Relaxed structures from a DFT study of interstitial O near the interface of amorphous Al2O3 on amorphous In3GaZn2O8

They can include metastable forms and reference structures, such as a clean host or a free molecule. Learned potentials proposed many of the starting structures, and made any amorphous part.

A periodic cell (Al52Ga10In30O159Zn20, charge +2), relaxed in r2SCAN:
271
Lattice="11 0 0 0 11 0 0 0 26.1985" pbc="T T T"
O 0.375 10.112 0.198
In 8.301 3.485 0.313
O 7.541 9.436 0.259
In 2.541 3.743 0.594
O 5.583 7.097 0.615
Zn 6.904 0.19 0.825
Zn 3.576 0.359 0.765
Ga 5.743 5.209 1.049
O 9.271 5.157 0.989
In 3.508 7.432 1.096
In 9.411 9.146 1.105
O 5.973 3.161 1.159
O 1.362 7.756 1.191
O 3.861 5.192 1.414
In 0.12 6.053 1.421
Zn 0.057 2.478 1.573
O 9.192 2.257 1.713
O 3.292 9.687 1.72
O 3.306 2.057 1.902
Zn 1.354 9.739 1.942
O 1.048 4.003 2.28
O 9.429 7.496 2.416
O 5.852 0.099 2.463
O 0.863 0.824 2.542
O 8.85 10.564 2.57
Zn 8.466 5.72 2.664
In 5.326 2.119 2.809
O 6.54 5.596 2.765
O 4.001 7.257 3.161
Ga 2.342 1.559 3.435
Zn 4.109 5.172 3.393
Ga 10.336 0.146 3.484
Zn 8.875 2.762 3.519
In 4.327 9.494 3.524
O 0.573 6.532 3.632
O 0.223 9.467 3.602
O 7.171 1.989 3.936
O 9.447 4.533 4.018
Ga 10.186 7.75 4.108
In 7.281 10.713 4.145
O 4.699 3.529 4.243
Zn 2.34 7.133 4.232
O 3.583 0.417 4.252
In 0.643 4.453 4.324
O 6.159 8.947 4.262
In 6.395 6.889 4.531
O 10.05 1.535 4.617
O 2.649 5.308 4.823
O 1.778 2.585 4.86
O 8.525 7.143 5.019
O 2.975 8.735 5.158
Zn 1.196 9.482 5.302
In 6.363 2.885 5.638
O 8.852 10.183 5.566
O 6.849 4.992 5.696
O 10.846 8.127 5.889
Zn 4.336 0.529 6.015
O 6.395 0.547 6.002
In 8.953 5.058 6.041
In 3.212 3.843 6.085
O 5.188 6.95 6.277
Zn 1.211 1.539 6.435
O 0.092 4.821 6.358
In 9.134 1.057 6.461
O 4.571 2.377 6.652
O 8.202 2.989 6.782
In 8.86 8.439 6.803
O 1.365 10.631 6.787
Zn 0.401 6.588 7.035
In 3.885 8.297 7.046
Zn 5.853 5.477 7.306
O 10.706 1.667 7.594
O 2.131 2.851 7.641
O 9.367 6.494 7.647
O 4.326 10.344 7.597
O 1.787 7.808 7.83
O 7.169 8.837 7.965
In 6.419 10.844 8.018
O 4.19 4.72 8.098
Ga 0.924 9.518 8.148
O 8.335 0.616 8.413
In 3.976 2.588 8.704
O 10.172 9.268 8.789
In 7.796 2.813 8.868
In 0.388 3.054 8.905
O 6.861 4.859 8.936
O 5.938 1.765 8.991
Zn 8.678 5.65 9.233
O 4.349 8.063 9.17
O 9.541 3.913 9.651
Zn 2.358 7.572 9.745
In 6.544 8.159 9.8
O 1.768 9.748 9.791
In 3.885 10.155 9.775
O 3.231 1.14 10.025
In 4.877 5.237 10.033
In 9.311 0.112 10.151
O 1.809 3.674 10.294
Ga 10.178 8.129 10.304
O 5.997 10.164 10.268
O 8.536 7.258 10.391
O 10.813 1.495 10.471
O 0.568 6.973 10.497
Zn 1.451 0.504 10.663
O 4.602 3.319 10.782
O 8.009 1.778 10.895
Zn 6.024 1.893 10.993
O 3.239 6.326 11.003
O 6.062 6.574 11.124
In 1.404 5.315 11.519
Ga 2.968 2.759 11.565
O 9.927 9.547 11.552
In 9.519 2.955 11.736
O 3.635 9.436 11.935
Zn 7.892 6.46 12.116
O 2.073 1.321 12.343
In 4.518 7.449 12.316
Zn 5.485 10.335 12.303
O 10.851 4.35 12.531
O 8.096 4.552 12.523
O 5.34 1.199 12.65
O 2.69 4.146 12.794
O 6.154 8.646 12.806
O 10.016 1.513 13.349
Ga 9.937 8.916 13.327
O 5.985 4.239 13.417
O 8.636 7.601 13.51
O 5.295 5.339 13.602
In 2.412 9.342 13.608
Ga 0.848 1.366 13.676
O 0.598 8.164 13.754
O 3.335 7.354 14.008
Zn 3.28 5.239 14.162
Ga 6.071 1.477 14.272
Al 0.107 4.212 14.262
Al 7.8 4.226 14.252
O 7.606 2.472 14.524
O 1.25 10.81 14.541
In 7.117 8.655 14.615
O 0.917 2.779 14.817
O 1.241 5.452 14.757
O 9.404 9.921 14.825
O 6.466 10.687 14.795
O 9.505 4.548 14.962
Al 0.757 7.096 15.175
In 9.148 1.102 15.272
O 7.289 5.581 15.369
O 3.103 9.378 15.633
O 3.958 5.77 15.935
O 10.154 7.251 15.931
O 5.605 7.661 15.905
O 5.245 1.605 15.971
Al 8.953 5.94 15.999
Al 3.644 7.661 15.951
Al 5.732 5.83 16.335
Al 1.825 10.462 16.259
O 2.882 3.519 16.407
Al 9.715 8.978 16.355
Al 6.167 0.128 16.509
O 1.927 7.077 16.46
Al 1.216 2.617 16.619
O 8.013 8.505 16.618
Al 2.204 5.199 16.66
O 10.343 2.043 16.764
O 7.888 0.4 16.885
O 2.026 1.076 16.869
O 0.274 9.686 16.937
Al 4.439 2.891 16.959
O 5.697 4.166 17.146
O 0.521 4.29 17.142
O 5.463 9.816 17.403
Al 9.762 3.554 17.522
O 8.863 5.124 17.546
Al 6.479 8.232 17.501
O 8.002 2.877 17.901
O 6.596 6.381 17.937
O 3.927 7.748 17.902
Al 7.213 4.454 18.101
O 2.578 10.198 18.192
Al 7.929 1.233 18.441
O 4.173 1.995 18.444
O 2.479 5.303 18.426
Al 4.088 9.396 18.416
Al 2.509 1.082 18.714
Al 0.815 9.594 18.683
O 1.386 2.539 18.775
Al 2.685 6.956 18.907
Al 1.083 4.363 19.11
O 6.436 0.574 19.153
O 1.307 7.989 19.204
O 6.789 8.525 19.249
O 10.155 3.467 19.301
O 10.123 9.081 19.276
O 9.32 0.871 19.452
O 0.001 5.73 19.528
O 0.793 0.185 19.569
Al 10.877 1.827 19.586
Al 7.183 6.796 19.696
O 7.457 4.754 19.867
Al 10.64 7.43 19.943
Al 5.035 1.528 19.952
Al 9.39 5.037 20.043
O 8.89 6.814 20.064
O 4.515 9.361 20.178
Al 6.362 9.958 20.335
Al 9.463 10.32 20.306
O 3.338 0.848 20.396
O 3.42 6.777 20.512
O 5.881 2.831 20.929
O 1.845 4.268 20.87
O 5.904 6.392 20.876
O 7.954 10.178 21.107
O 0.443 1.882 21.302
Al 6.083 4.642 21.306
Al 4.794 7.751 21.302
O 5.551 0.359 21.403
Al 0.941 0.17 21.497
Al 3.771 10.469 21.518
Al 2.933 5.48 21.589
O 2.064 9.81 21.571
O 9.74 4.674 21.748
O 0.116 7.426 21.663
O 10.406 10.371 21.768
O 6.148 8.765 21.974
Al 1.393 3.077 22.094
O 4.343 4.56 22.18
Al 6.424 1.698 22.262
Al 1.694 8.143 22.409
Al 0.125 5.745 22.573
O 3.615 8.254 22.595
O 8.118 2.136 22.682
Al 7.555 9.484 22.683
O 7.139 4.768 22.813
O 1.903 6.299 22.756
Al 8.696 3.864 22.918
O 2.784 2.38 22.979
O 0.687 4.055 23.311
O 3.958 10.883 23.331
O 1 0.404 23.46
Al 4.129 3.399 23.511
O 8.99 8.837 23.497
Al 10.455 9.959 23.468
O 7.028 10.969 23.643
O 5.57 2.364 23.68
Al 2.636 0.862 23.901
O 0.75 8.78 23.887
O 10.123 5.926 24.016
O 5.006 6.38 24.071
Al 8.356 1.221 24.235
Al 6.552 5.699 24.232
Al 4.128 7.839 24.216
Al 5.378 10.724 24.386
Al 9.295 7.351 24.498
O 9.795 0.27 24.579
O 9.278 3.462 24.556
O 7.577 7.041 24.841
O 5.372 9.021 24.828
Al 10.97 4.078 24.907
O 4.001 3.381 25.287
Al 0.482 0.691 25.358
O 2.809 8.011 25.356
O 2.308 0.745 25.584
Al 5.667 2.566 25.6
O 6.575 4.538 25.569
O 7.434 1.731 25.661
Al 1.022 8.422 25.654
O 5.163 0.727 25.838
O 0.363 2.441 25.812
Al 6.556 8.144 25.827
O 10.255 7.821 25.89
O 1.048 5.02 25.976

A periodic cell (Al52Ga10In30O159Zn20, charge +2, net moment 2 μB), relaxed in r2SCAN:
271
Lattice="11 0 0 0 11 0 0 0 26.1985" pbc="T T T"
O 7.534 9.472 0.248
O 0.329 10.063 0.207
In 8.25 3.509 0.382
In 2.543 3.732 0.642
O 5.549 7.148 0.648
Zn 6.933 0.234 0.812
Zn 3.598 0.323 0.766
O 9.215 5.169 1.033
Ga 5.725 5.252 1.054
In 3.468 7.436 1.1
In 9.394 9.117 1.065
O 5.964 3.186 1.165
O 1.32 7.729 1.173
O 3.845 5.205 1.421
In 0.07 6.04 1.402
Zn 0.043 2.413 1.615
O 9.179 2.223 1.701
O 3.27 9.659 1.727
O 3.295 2.024 1.911
Zn 1.335 9.709 1.949
O 1.043 3.943 2.29
O 5.838 0.089 2.437
O 9.414 7.496 2.395
O 0.854 0.77 2.55
O 8.837 10.527 2.552
Zn 8.439 5.726 2.722
In 5.319 2.109 2.793
O 6.505 5.603 2.78
O 3.944 7.249 3.174
Ga 2.324 1.524 3.443
Zn 4.098 5.167 3.405
Ga 10.311 0.087 3.489
Zn 8.867 2.731 3.509
In 4.278 9.453 3.545
O 0.541 6.492 3.606
O 0.222 9.426 3.617
O 7.161 1.97 3.918
O 9.421 4.497 4.031
Ga 10.173 7.726 4.088
In 7.252 10.678 4.108
O 4.686 3.51 4.237
Zn 2.288 7.106 4.243
O 3.537 0.362 4.258
In 0.619 4.424 4.32
O 6.114 8.918 4.277
O 10.068 1.51 4.591
In 6.367 6.867 4.553
O 2.619 5.276 4.809
O 1.777 2.547 4.884
O 8.506 7.094 4.984
O 2.904 8.707 5.188
Zn 1.14 9.472 5.353
O 8.854 10.146 5.498
In 6.332 2.846 5.62
O 6.823 4.972 5.712
O 10.816 8.073 5.881
Zn 4.306 0.483 6.008
O 6.353 0.51 5.952
In 3.189 3.836 6.096
In 8.937 4.997 6.066
O 5.075 6.852 6.249
O 0.082 4.8 6.342
In 9.139 1.021 6.405
Zn 1.183 1.56 6.473
O 4.53 2.342 6.633
O 8.168 2.938 6.738
In 8.848 8.383 6.761
O 1.178 10.64 6.842
Zn 0.347 6.547 7.063
In 3.825 8.249 7.058
Zn 5.812 5.442 7.307
O 10.651 1.855 7.523
O 4.275 10.29 7.571
O 2.107 2.841 7.688
O 9.32 6.431 7.668
O 7.089 8.729 7.79
O 1.725 7.759 7.854
In 6.395 10.763 7.95
O 4.135 4.682 8.068
Ga 0.913 9.468 8.214
O 8.337 0.524 8.288
In 3.989 2.51 8.69
In 7.787 2.738 8.832
O 10.149 9.184 8.812
O 5.949 1.696 8.935
O 6.791 4.81 8.879
In 0.394 3.079 9.004
O 4.278 7.998 9.149
Zn 8.616 5.574 9.292
O 9.473 3.814 9.596
In 6.457 8.08 9.633
Zn 2.232 7.468 9.78
O 1.784 9.651 9.846
In 3.928 10.088 9.837
O 3.223 1.053 9.955
In 4.753 5.186 10.042
In 9.289 10.945 10.019
O 6.055 10.104 10.112
O 8.433 7.255 10.35
O 10.816 1.342 10.351
O 1.763 3.733 10.42
Ga 10.127 8.036 10.355
O 0.479 6.864 10.584
Zn 1.483 0.447 10.665
O 4.603 3.234 10.718
O 8.007 1.534 10.805
Zn 5.997 1.602 10.914
O 3.143 6.295 11.045
O 5.923 6.574 11.033
O 9.858 9.507 11.524
Ga 2.979 2.792 11.578
In 9.539 2.559 11.717
O 7.805 4.233 11.735
In 1.354 5.312 11.861
O 3.784 9.534 12.005
Zn 7.63 7.038 12.151
O 2.095 1.324 12.306
In 4.436 7.463 12.276
O 10.647 4.065 12.436
O 5.386 1.189 12.665
O 7.691 5.042 12.776
O 6.254 8.446 12.806
Zn 5.561 10.288 12.792
O 2.88 4.114 12.866
O 10.108 1.246 13.321
Ga 9.969 9.078 13.341
O 8.749 7.688 13.581
Ga 0.916 1.424 13.676
O 0.651 8.425 13.741
In 2.511 9.468 13.672
O 0.827 5.687 13.983
O 3.406 7.525 14.013
Ga 5.937 2.029 14.18
O 5.712 3.884 14.245
Al 10.881 4.243 14.158
O 7.764 2.444 14.39
Zn 3.861 4.49 14.388
Al 7.521 4.228 14.479
O 1.41 10.956 14.615
O 0.884 2.914 14.737
In 7.165 8.563 14.707
O 6.35 10.491 14.677
Al 0.743 7.112 14.937
O 9.436 9.964 14.902
O 9.362 4.551 15.016
In 9.161 1.089 15.248
O 7.258 5.744 15.44
O 3.118 9.395 15.741
O 5.259 1.609 15.909
O 4.057 5.785 15.916
O 10.226 7.276 15.891
Al 3.649 7.646 15.873
Al 8.961 6.03 16.016
O 5.626 7.715 16
O 1.922 6.895 16.198
Al 6.127 0.093 16.31
O 3 3.551 16.27
Al 1.879 10.531 16.321
Al 9.802 8.977 16.375
Al 1.217 2.672 16.514
Al 5.748 5.898 16.467
O 10.379 2.095 16.701
Al 2.36 5.215 16.703
O 8.109 8.464 16.697
O 7.811 0.434 16.797
O 2.058 1.176 16.889
Al 4.535 2.894 16.954
O 0.626 4.346 17.032
O 0.325 9.739 16.962
O 5.735 4.204 17.241
Al 9.778 3.602 17.447
O 5.505 9.874 17.423
O 8.892 5.186 17.567
Al 6.543 8.303 17.55
O 8.035 2.913 17.841
O 3.846 7.77 17.882
O 6.61 6.434 18.023
Al 7.257 4.484 18.153
O 2.599 10.287 18.218
Al 7.905 1.254 18.364
O 4.204 2.058 18.448
Al 4.089 9.424 18.369
O 2.534 5.328 18.455
Al 2.539 1.171 18.724
Al 0.84 9.651 18.703
O 1.417 2.608 18.811
Al 2.703 6.985 18.971
Al 1.108 4.398 19.12
O 6.461 0.643 19.185
O 10.192 3.52 19.221
O 1.323 8.028 19.187
O 6.819 8.584 19.293
O 10.14 9.123 19.273
O 9.324 0.906 19.371
O 0.032 5.782 19.48
O 0.793 0.24 19.576
Al 10.88 1.875 19.562
Al 7.203 6.851 19.744
O 7.495 4.78 19.904
Al 10.652 7.473 19.919
Al 5.064 1.595 19.971
Al 9.419 5.068 19.997
O 8.919 6.847 20.072
O 4.514 9.403 20.159
Al 6.361 10.044 20.323
Al 9.457 10.378 20.277
O 3.343 0.933 20.404
O 3.422 6.809 20.563
O 1.828 4.333 20.912
O 5.917 6.437 20.912
O 5.892 2.885 20.969
O 7.955 10.254 21.099
O 0.418 1.929 21.297
Al 6.11 4.679 21.345
Al 4.804 7.81 21.322
O 5.549 0.416 21.403
Al 0.934 0.216 21.489
Al 3.78 10.54 21.491
O 0.138 7.455 21.641
O 2.071 9.859 21.559
O 9.817 4.652 21.668
Al 2.93 5.523 21.652
O 10.401 10.407 21.746
O 6.136 8.838 21.995
Al 1.361 3.116 22.106
O 4.339 4.602 22.225
Al 6.472 1.73 22.302
Al 1.694 8.197 22.414
Al 0.084 5.762 22.563
O 3.596 8.278 22.609
O 8.142 2.284 22.695
Al 7.538 9.591 22.681
O 7.16 4.859 22.847
O 1.854 6.332 22.799
O 2.748 2.419 23.01
Al 8.779 4.063 22.983
O 3.963 10.926 23.308
O 0.992 0.433 23.445
O 0.642 4.072 23.352
Al 10.423 10.002 23.446
Al 4.115 3.418 23.529
O 8.956 8.898 23.487
O 7.021 0.09 23.606
O 5.564 2.408 23.697
O 9.816 5.901 23.811
Al 2.63 0.87 23.895
O 0.721 8.819 23.873
O 4.966 6.425 24.114
Al 4.108 7.896 24.233
Al 8.47 1.443 24.258
Al 6.519 5.756 24.254
Al 9.209 7.381 24.444
Al 5.387 10.79 24.366
O 9.802 0.314 24.58
O 9.316 3.363 24.605
O 5.341 9.089 24.842
O 7.516 7.109 24.864
Al 0.037 3.86 24.971
O 3.975 3.386 25.31
Al 0.503 0.61 25.366
O 2.774 8.025 25.356
O 2.321 0.616 25.569
Al 5.655 2.585 25.603
O 6.561 4.59 25.588
Al 0.989 8.405 25.634
O 7.427 1.778 25.667
O 5.162 0.76 25.84
O 10.237 7.76 25.821
Al 6.508 8.202 25.848
O 0.442 2.338 25.861
O 0.988 4.956 25.986

A periodic cell (Al52Ga10In30O159Zn20), relaxed in r2SCAN:
271
Lattice="11 0 0 0 11 0 0 0 26.1985" pbc="T T T"
O 7.532 9.476 0.238
O 0.327 10.066 0.201
In 8.23 3.528 0.386
In 2.537 3.725 0.648
O 5.529 7.159 0.627
Zn 6.957 0.248 0.814
Zn 3.601 0.323 0.769
O 9.212 5.186 1.011
Ga 5.713 5.265 1.049
In 3.45 7.441 1.1
In 9.391 9.109 1.068
O 5.955 3.189 1.151
O 1.302 7.727 1.159
O 3.834 5.206 1.415
In 0.079 6.018 1.422
Zn 0.031 2.386 1.633
O 9.16 2.237 1.688
O 3.262 9.66 1.73
O 3.279 2.02 1.909
Zn 1.326 9.724 1.952
O 1.024 3.944 2.28
O 5.842 0.106 2.413
O 9.433 7.489 2.392
O 8.84 10.531 2.539
O 0.846 0.759 2.571
Zn 8.442 5.729 2.718
In 5.313 2.113 2.791
O 6.51 5.622 2.753
O 3.927 7.241 3.162
Zn 4.098 5.168 3.414
Ga 10.29 0.06 3.539
Ga 2.322 1.521 3.462
Zn 8.852 2.742 3.505
O 0.552 6.482 3.608
O 0.228 9.415 3.619
In 4.27 9.44 3.557
O 7.151 1.971 3.919
O 9.424 4.508 4.018
Ga 10.183 7.716 4.097
In 7.247 10.694 4.117
O 4.69 3.513 4.212
O 6.137 8.915 4.205
O 3.553 0.363 4.255
In 0.625 4.403 4.33
Zn 2.295 7.095 4.277
O 10.05 1.536 4.568
In 6.382 6.874 4.563
O 2.627 5.265 4.821
O 1.774 2.55 4.889
O 8.518 7.117 4.981
O 2.926 8.7 5.191
Zn 1.155 9.462 5.36
O 8.902 10.171 5.457
In 6.323 2.866 5.621
O 6.831 4.983 5.668
O 10.83 8.07 5.882
Zn 4.315 0.489 6.022
O 6.354 0.49 5.96
In 8.934 4.999 6.068
In 3.165 3.862 6.169
O 5.101 6.898 6.246
O 0.082 4.806 6.332
In 9.156 1.054 6.413
Zn 1.221 1.525 6.507
O 4.534 2.351 6.618
O 8.154 2.955 6.73
In 8.866 8.412 6.772
O 1.274 10.6 6.855
Zn 0.348 6.545 7.082
In 3.848 8.263 7.084
Zn 5.84 5.467 7.301
O 10.662 1.8 7.544
O 4.291 10.306 7.594
O 2.134 2.821 7.711
O 9.332 6.444 7.655
O 7.114 8.743 7.815
O 1.744 7.738 7.863
In 6.401 10.787 8.002
O 4.156 4.686 8.066
Ga 0.945 9.457 8.225
O 8.347 0.501 8.271
In 4.008 2.513 8.701
In 7.803 2.756 8.837
O 10.174 9.177 8.807
O 6.824 4.833 8.881
O 5.962 1.729 8.965
In 0.4 3.026 9.007
O 4.294 8.005 9.17
Zn 8.64 5.575 9.287
O 9.499 3.827 9.578
In 6.5 8.08 9.675
Zn 2.269 7.463 9.796
O 1.806 9.644 9.859
In 3.947 10.114 9.867
O 3.209 1.07 9.977
In 4.798 5.191 10.027
In 9.319 10.97 10.014
O 6.063 10.079 10.14
O 10.82 1.359 10.393
O 1.77 3.728 10.41
O 8.465 7.238 10.363
Ga 10.146 8.036 10.36
O 0.507 6.873 10.595
Zn 1.469 0.438 10.671
O 4.589 3.257 10.731
O 8.019 1.49 10.764
Zn 6.095 1.914 11.036
O 5.95 6.56 11.045
O 3.171 6.284 11.064
O 9.892 9.511 11.521
Ga 2.958 2.764 11.561
In 9.431 2.679 11.724
O 7.599 3.813 11.876
In 1.369 5.297 11.86
O 3.79 9.538 12.011
Zn 7.69 6.795 12.164
O 2.095 1.294 12.323
In 4.464 7.471 12.278
O 10.714 4.048 12.457
O 5.409 1.202 12.681
Zn 5.631 10.307 12.699
O 7.811 4.945 12.807
O 6.277 8.456 12.765
O 2.858 4.076 12.867
O 10.066 1.308 13.326
Ga 9.963 9.047 13.326
O 8.748 7.658 13.564
Ga 0.876 1.433 13.654
In 2.513 9.484 13.664
O 0.654 8.421 13.753
O 0.853 5.678 14.017
O 3.413 7.539 14.011
Ga 5.931 2.018 14.216
Al 10.897 4.236 14.179
O 5.665 3.863 14.31
Al 7.482 4.228 14.415
Zn 3.834 4.464 14.38
O 7.73 2.443 14.518
O 1.383 10.958 14.607
In 7.158 8.544 14.662
O 6.364 10.479 14.671
O 0.896 2.899 14.754
Al 0.744 7.11 14.949
O 9.436 9.955 14.882
O 9.425 4.495 15.143
In 9.162 1.089 15.248
O 7.272 5.715 15.456
O 3.104 9.397 15.746
O 5.247 1.575 15.943
O 4.045 5.78 15.909
O 10.221 7.269 15.9
Al 3.645 7.645 15.861
Al 8.965 6.011 16.035
O 5.622 7.7 15.983
O 1.922 6.903 16.214
Al 6.143 0.071 16.302
O 3 3.542 16.285
Al 1.857 10.532 16.304
Al 5.744 5.88 16.45
Al 9.787 8.974 16.355
Al 1.223 2.663 16.521
O 10.393 2.073 16.727
Al 2.368 5.214 16.699
O 8.097 8.459 16.678
O 7.824 0.405 16.811
O 2.063 1.165 16.893
Al 4.535 2.882 16.958
O 0.64 4.344 17.042
O 0.31 9.738 16.959
O 5.714 4.202 17.264
Al 9.769 3.618 17.379
O 5.502 9.863 17.417
Al 6.535 8.292 17.53
O 8.887 5.206 17.615
O 8.029 2.917 17.818
O 3.846 7.766 17.883
O 6.595 6.434 18.015
Al 7.247 4.48 18.148
O 2.591 10.283 18.23
Al 7.902 1.261 18.352
Al 4.082 9.421 18.355
O 4.195 2.058 18.461
O 2.537 5.328 18.454
Al 2.536 1.167 18.724
Al 0.831 9.651 18.696
O 1.423 2.608 18.81
Al 2.693 6.986 18.964
Al 1.089 4.404 19.087
O 6.456 0.649 19.18
O 10.19 3.526 19.181
O 1.317 8.033 19.186
O 6.81 8.584 19.28
O 10.135 9.129 19.278
O 9.311 0.918 19.375
Al 10.87 1.886 19.534
O 0.028 5.795 19.455
O 0.777 0.243 19.566
Al 7.192 6.852 19.73
O 7.475 4.774 19.9
Al 9.416 5.075 19.943
Al 10.643 7.475 19.923
Al 5.056 1.593 19.976
O 8.905 6.848 20.058
O 4.508 9.404 20.151
Al 6.354 10.046 20.303
Al 9.451 10.388 20.271
O 3.329 0.93 20.414
O 3.409 6.815 20.563
O 1.812 4.347 20.908
O 5.907 6.439 20.902
O 5.885 2.88 20.975
O 7.945 10.255 21.086
O 0.409 1.937 21.279
Al 6.11 4.679 21.331
Al 4.796 7.812 21.312
O 5.542 0.413 21.396
Al 0.926 0.226 21.474
Al 3.766 10.529 21.488
O 9.815 4.664 21.628
O 0.12 7.467 21.638
O 2.052 9.86 21.553
Al 2.915 5.531 21.655
O 10.386 10.432 21.745
O 6.13 8.835 21.989
Al 1.343 3.128 22.093
O 4.332 4.607 22.216
Al 6.476 1.723 22.306
Al 1.671 8.186 22.399
Al 0.078 5.783 22.528
O 3.587 8.296 22.597
O 8.141 2.308 22.69
Al 7.525 9.604 22.669
O 7.154 4.873 22.839
O 1.853 6.331 22.815
O 2.733 2.435 23.006
Al 8.794 4.113 22.974
O 0.609 4.07 23.343
O 3.953 10.936 23.301
O 0.987 0.446 23.44
Al 10.412 10.01 23.438
Al 4.108 3.425 23.519
O 8.941 8.912 23.478
O 7.002 0.104 23.584
O 5.554 2.413 23.691
O 9.776 5.899 23.769
Al 2.623 0.883 23.888
O 0.713 8.83 23.867
O 4.954 6.437 24.096
Al 6.504 5.767 24.243
Al 4.093 7.907 24.222
Al 8.5 1.502 24.258
Al 9.195 7.387 24.422
Al 5.38 10.802 24.356
O 9.798 0.329 24.574
O 9.311 3.366 24.601
O 5.332 9.1 24.831
O 7.502 7.12 24.851
Al 0.039 3.851 24.972
O 3.966 3.39 25.301
Al 0.503 0.608 25.361
O 2.766 8.038 25.352
O 2.322 0.62 25.564
Al 5.645 2.585 25.596
O 6.549 4.607 25.579
Al 0.976 8.407 25.627
O 7.424 1.79 25.654
O 5.155 0.767 25.831
O 10.222 7.769 25.796
Al 6.497 8.214 25.838
O 0.434 2.332 25.866
O 0.986 4.953 25.978
